| Compound | Theory | Remark | D-band centre of top-layer Ru relative to the Fermi level [eV] | D-band centre of top-layer W relative to the Fermi level [eV] |
|---|---|---|---|---|
| Ru(0001) with 1/4 ML of substitutional W in the topmost layer | r2SCAN+rVV10 | the added element's arrangement is assumed | -1.48 | -0.19 |